Q: What does r2SCAN give for Be4ThN4 (P4/nbm, tetragonal)?
A: The atomic volume is 9 Å³ per atom.

Task: estimate the r2SCAN result for TlAgMgHgS4(100) surface (I-4, tetragonal).
Answer: γ_surf 0.5 J m⁻²

Q: What does r2SCAN+rVV10 give for K2SmP2S7 (C2, monoclinic)?
A: The theoretical density is 2.74 g/cm^3 and the energy relative to the most stable decomposition products is -5 meV/atom.

Q: What does r2SCAN+rVV10 give for LaAlN (P4/nmm, tetragonal)?
A: The G is 37 GPa and the Young's modulus is 100 GPa.